Calculated properties

Q: What does RPBE on rescaled rev-vdW-DF2 geometries give for Ru substituting for one Mo atom at a depth of 4.6 Å in Si-terminated hexagonal MoSi2(10-11) (remark: the same calculation in rev-vdW-DF2 missed its lab check on pure metals)?
A: The substitution energy of Ru for Mo relative to bulk Ru and bulk Mo is 0.15 eV.

Task: estimate the r2SCAN+rVV10 on rescaled rev-vdW-DF2 geometries result for Ge_Mo in Mo(111) (site depth 0.7 Å) (remark: the same calculation in rev-vdW-DF2 missed its lab check on pure metals).
Answer: substitution energy of Ge for Mo relative to bulk Ge and bulk Mo -1.07 eV and energy of segregation from the corresponding site 5.2 Å deep to this site (negative if favorable) -1.46 eV

Q: What does BEEF-vdW on rescaled rev-vdW-DF2 geometries give for stepped Rh(211) with one Rh atom at a depth of 2.2 Å replaced by Ru (remark: the same calculation in rev-vdW-DF2 missed its lab check on pure metals)?
A: The substitution energy of Ru for Rh relative to bulk Ru and bulk Rh is 0.02 eV and the energy of segregation from the corresponding site 4.5 Å deep to this site (negative if favorable) is -0.03 eV.

Task: estimate the BEEF-vdW on rescaled rev-vdW-DF2 geometries result for a single substitutional I impurity in the surface plane of Cu(111) (I shifts off the site during geometry optimization) (remark: the same calculation in rev-vdW-DF2 missed its lab check on pure metals).
Answer: incorporation energy of I in place of Cu (I supplied by gaseous HI minus ½ H2, displaced atom going to crystalline Cu) -1.00 eV and energy of segregation from the corresponding site 4.1 Å deep to this site (negative if favorable) -3.47 eV

Q: What does BEEF-vdW on rescaled rev-vdW-DF2 geometries give for P substituting for one Ir atom in the outermost plane of stepped Ir(211) (remark: the same calculation in rev-vdW-DF2 missed its lab check on pure metals)?
A: The substitution energy of P for Ir (P referenced to gas-phase PH3 minus 3/2 H2, Ir to solid Ir) is -1.78 eV and the energy of segregation from the corresponding site 4.6 Å deep to this site (negative if favorable) is -2.95 eV.

Task: estimate the rev-vdW-DF2 result for P in place of one Si atom in the top plane of the Si-terminated C49-TiSi2(021) surface (axes a < c < b) (remark: this method missed its lab check on pure metals; the real surface would probably be partly covered by its own adatoms).
Answer: substitution energy of P for Si (P referenced to gas-phase PH3 minus 3/2 H2, Si to solid Si) -1.38 eV and energy of segregation from the corresponding site 5.4 Å deep to this site (negative if favorable) -0.75 eV

Task: estimate the rev-vdW-DF2 result for substitutional N at the Al site 4.4 Å below the Al/Ir-terminated IrAl(110) surface (N shifts off the site during geometry optimization) (remark: this method missed its lab check on pure metals).
Answer: substitution energy of N for Al (N referenced to gas-phase NH3 minus 3/2 H2, Al to solid Al) 5.96 eV

Task: estimate the rev-vdW-DF2 result for a single substitutional Ni impurity in the surface plane of Ru(0001) (remark: this method missed its lab check on pure metals).
Answer: ΔE_subst with ferromagnetic Ni(s) as source and Ru(s) as sink -0.03 eV and energy of segregation from the corresponding site 4.2 Å deep to this site (negative if favorable) -0.36 eV